Computed values

Task: estimate the HSEsol result for Te2 Tl1 Tm1 in R-3m, no. 166 (remark: not the ground state).
Answer: magnetization M 0.5 μB/atom